When C$_{8}$H$_{6}$IN in P$\bar{1}$ is calculated with optB88-vdW, the average electron effective mass is 3.02 m0.
We ran DFT (PBEsol) on corundum-type Mg$_{4}$Ta$_{2}$O$_{9}$ in P$\bar{3}$c1 ((11$\bar{2}$0) biaxial strain, ε = +2%) and found that its average electron effective mass is 1.27 m0.
When titanium dichloride (TiCl$_{2}$) in Fmm2 is calculated with r²SCAN+rVV10 (remark: doubtful), the average electron effective mass is 1.15 m0.
We ran DFT (PBEsol) on Ba$_{2}$Bi$_{2}$O$_{5}$ in P2$_{1}$/c (at a pressure of 1.5 GPa) and found that its average electron effective mass is 0.57 m0.
When InScZnO4 in R3m (+1% biaxial strain in the (0001) plane) is calculated with DFT (r2SCAN), the average electron effective mass is 0.28 m0.
We ran vdW-DF3-opt1 on CsHgCoH$_{6}$ in P312 (at a pressure of 3 GPa) and found that its average electron effective mass is 0.98 m0.
When Mg$_{2}$SiGeP$_{2}$As$_{2}$ in P1 (P1 configuration, 58% heteroatomic pairs) is calculated with DFT (r2SCAN), the average electron effective mass is 0.56 m0.
When C$_{5}$H$_{10}$CdN$_{4}$O$_{4}$S$_{2}$ in P2$_{1}$2$_{1}$2$_{1}$ (at a pressure of 6 GPa) is calculated with PBEsol+D3(BJ), the average electron effective mass is 3.42 m0.
When TiRuAl2 in F-43m is calculated with DFT (LDA), the average electron effective mass is 0.41 m0.
When MgPbSe$_{2}$ in I$\bar{4}$2d is calculated with DFT (LDA), the average electron effective mass is 0.46 m0.
We ran DFT (PBEsol) on Sc$_{2}$GeO$_{4}$ in R$\bar{3}$m (at a pressure of 6 GPa) and found that its average electron effective mass is 0.58 m0.
When Pb2OPo in P4/nmm is calculated with BEEF-vdW, the average electron effective mass is 0.42 m0.